{"formula": "LaPd3Si", "sg": "Imma", "xc": "r2SCAN", "volume-normalised absorption cross-section of a small spherical particle in water over 400–700 nm [μm²/μm³]": 19, "volume-normalised absorption cross-section of a small spherical particle in water over 700–1350 nm [μm²/μm³]": 5.2}